First-principles data

When a two-dimensional structure of In2Ga2Se3Te (biaxial strain ε∥ = +0.75%) is calculated with HSE06@PBE (remark: doubtful), the ionization energy is 5.72 eV.

When a two-dimensional structure of Sb2S3 (uniaxial ε = +1.2% along the shortest lattice translation) is calculated with PBE, the ionization energy is 5.91 eV.